Crystal, System, Theory, Electron effective mass [electron masses]
Ga₈Se₅TeS₂, free-standing 2D crystal, r2SCAN meta-GGA, 0.23